First-principles data

Within HSEsol, the potassium copper telluride KCuTe (space group P6_3/mmc, No. 194) is found to have a calculated VBM–CBM gap of 1.63 eV. the copper scandium sulfide CuScS2 (space group P3m1, No. 156) was studied in PBE, where its shear modulus μ equals 38 GPa and its Young modulus equals 99 GPa. the thorium magnesium hydride Th2MgH6 (space group I4/mmm, No. 139) was studied in r2SCAN+rVV10, where its total magnetic moment per atom equals 0.00 μB per atom. As5N2S8Br5 (space group P1) was studied in r2SCAN+D4, where its enthalpy of formation equals -0.04 eV atom⁻¹. SiTe2 (space group C222, No. 21) was studied in HSE06, where its calculated VBM–CBM gap equals 1.27 eV. Within PBEsol, on the structure from r2SCAN+rVV10, C2HgN2Pt (space group Pmn2_1, No. 31) is found to have an ε∞ (PBEsol) of 7.71. Ta3NbWB5 (space group Amm2) was studied in PBE, where its ρ equals 12.97 g/cc, its decomposition energy ΔEd (compound minus competing phases) equals -5 meV atom⁻¹, its atomisation energy per atom equals 7.84 eV atom⁻¹ and its total density of states (TDOS) at EF equals 0.26 per eV per atom. Measurements on LiMn2O4 (spinel, Fd-3m) find a density of 4.28 g/cm³ (theoretical (fully dense) value). the lithium manganese oxide LiMn2O4 (space group Imma, No. 74) was studied in r2SCAN, where its ρ equals 4.31 g/cc, its decomposition energy ΔEd (compound minus competing phases) equals 2 meV atom⁻¹ and its atomisation energy per atom equals 4.92 eV atom⁻¹. Within r2SCAN+rVV10, the cesium bismuth selenide Cs3BiSe3 (space group P2_13, No. 198) is found to have a calculated min. direct gap of 2.32 eV. CaY2I6 (space group P312) was studied in r2SCAN+rVV10, where its total magnetic moment per atom equals 0.00 μB per atom. Al4F2O5 (space group Amm2, No. 38) was studied in PBE, where its total magnetic moment per atom equals 0.00 μB per atom. the titanium iron germanide Ti5FeGe2 (space group P-4m2, No. 115) was studied in PBEsol, where its total magnetic moment per atom equals 0.00 μB per atom. Within PBE, the lithium rhodium boride Li2Rh3B2 (space group Pbam, No. 55) is found to have a mean atomic volume of 11.2 Å3/atom. ScFe2P2 (space group I4/mmm) was studied in r2SCAN, where its ρ equals 5.75 g/cc, its atomisation energy per atom equals 4.87 eV atom⁻¹ and its total density of states (TDOS) at EF equals 0.46 per eV per atom. Measurements on MnS (F-43m) find a density of 3.3 g/cm³ (β, cubic, 298 K). Measurements on MnS (Fm-3m) find a cohesive energy of 773.7 kJ/mol (enthalpy of atomisation at 298 K). Within r2SCAN+rVV10, zinc-blende MnS is found to have a ρ of 3.45 g/cc, a decomposition energy ΔEd (compound minus competing phases) of -66 meV atom⁻¹ and an atomisation energy per atom of 4.37 eV atom⁻¹. K2PtBi2 (space group P21/c) was studied in r2SCAN+rVV10, where its shear modulus μ equals 19 GPa and its Young modulus equals 48 GPa.